Computed values

We ran transition-state theory on ωB97M-V//r²SCAN+rVV10 on (dimethylamino)trimethylsilane adsorbed on α-cristobalite SiO2(101) (Si-H coverage 4.9 nm⁻²) (slab cell with a surface area of 1.63 nm²) (remark: not checked against measurements) and found that its log10 of the rate constant of molecular desorption in s⁻¹ (150 °C) is 12.4. We ran transition-state theory on r²SCAN+rVV10 on tetrakis(dimethylamido)hafnium adsorbed on a full inhibitor layer of hexafluoroacetylacetone (enol) (bound by Hhfac + OH* → C5HO2F6* + H2O; 2.5 per nm²) on a-HfO2 with a surface OH coverage of 6.7 per nm² (slab cell with a surface area of 1.19 nm²) (remark: not checked against measurements; one patch of a glass that a learned potential made; with estimated vibrations) and found that its log10 of the rate constant of molecular desorption in s⁻¹ (150 °C) is 12.3. When tetrakis(tert-butoxo)hafnium adsorbed on a full inhibitor layer of ethanol (bound by EtOH → C2H5O* + ½ H2; 5.7 per nm²), less one molecule per cell, on bare ruthenium(0001) (slab cell with a surface area of 1.57 nm²) is calculated with transition-state theory on r²SCAN+rVV10 (remark: not checked against measurements; with estimated vibrations), the log10 of the rate constant of molecular desorption in s⁻¹ (150 °C) is 11.4. We ran transition-state theory on r²SCAN+rVV10 on a full inhibitor layer of aniline (bound by aniline → aniline*) on a-Al2O3 with 7.2 F/nm² (A = 1.11 nm², θ = 0.9 molecules nm⁻²) (remark: this method missed its lab check on layers' densities and losses; one more molecule would fit; one patch of a glass that a learned potential made; the slab has a lower form) and found that its log10 of the rate constant of molecular desorption in s⁻¹ (150 °C) is -4.0, its log10 of the rate constant of molecular desorption in s⁻¹ (250 °C) is 0.3, its log10 of the rate constant of molecular desorption in s⁻¹ (350 °C) is 3.1 and its log10 of the rate constant of molecular desorption in s⁻¹ (450 °C) is 5.2. We ran transition-state theory on ωB97M-V//r²SCAN+rVV10 on an inhibitor layer of pyridine (bound by pyridine → pyridine*) on hydroxylated monoclinic ZrO2(-111), with 4.5 bridging OH per nm² (1.33 nm² cell, 0.8 molecules per nm²) (remark: r2SCAN+rVV10 missed its lab check on layers' densities and losses; this layer may not form) and found that its log10 of the rate constant of molecular desorption in s⁻¹ (150 °C) is 3.5, its log10 of the rate constant of molecular desorption in s⁻¹ (250 °C) is 6.1, its log10 of the rate constant of molecular desorption in s⁻¹ (350 °C) is 7.8 and its log10 of the rate constant of molecular desorption in s⁻¹ (450 °C) is 9.0. When PCl3 adsorbed on Si0.5Ge0.5(100)-(2×1), with one H on each dimer atom (1.22 nm² cell) is calculated with transition-state theory on HSE06-D3(BJ)//r²SCAN+rVV10 (remark: not checked against measurements; one random arrangement of the alloy), the log10 of the rate constant of molecular desorption in s⁻¹ (150 °C) is 11.3, the log10 of the rate constant of molecular desorption in s⁻¹ (250 °C) is 12.2, the log10 of the rate constant of molecular desorption in s⁻¹ (350 °C) is 12.7 and the log10 of the rate constant of molecular desorption in s⁻¹ (450 °C) is 13.1. When tetrakis(dimethylamido)hafnium adsorbed on a full inhibitor layer of 3-hexyne (bound by hexyne → C6H9* + ½ H2; 3.4 per nm²) on bare tungsten(110) (slab cell with a surface area of 1.48 nm²) is calculated with transition-state theory on r²SCAN+rVV10 (remark: not checked against measurements; with estimated vibrations), the log10 of the rate constant of molecular desorption in s⁻¹ (150 °C) is 11.6. When MoCl5 adsorbed on a full inhibitor layer of pivalic acid (bound by tBuCOOH + NH2* → C5H9O2* + NH3; 3.4 per nm²) on a-Si3N4 with 4.3 NH2/nm² and 4.3 NH/nm² (slab cell with a surface area of 1.16 nm²) is calculated with transition-state theory on optB88-vdW//r²SCAN+rVV10 (remark: not checked against measurements; one patch of a glass that a learned potential made; the slab has a lower form; with estimated vibrations), the log10 of the rate constant of molecular desorption in s⁻¹ (250 °C) is 11.2, the log10 of the rate constant of molecular desorption in s⁻¹ (400 °C) is 12.4 and the log10 of the rate constant of molecular desorption in s⁻¹ (550 °C) is 13.2.